DFT results

Q: What does SevenNet-0 (machine-learned potential) give for Li3AgSn2O6 (P21, no. 4)?
A: The G_VRH is 18.79 GPa, the E_VRH is 50.69 GPa, the polycrystalline Poisson's ratio ν (Hill average) is 0.349, the isotropic aggregate VP is 4.226 km s⁻¹, the transverse acoustic velocity vT in polycrystalline form is 2.038 km s⁻¹ and the θD from the mean sound velocity is 282.1 K.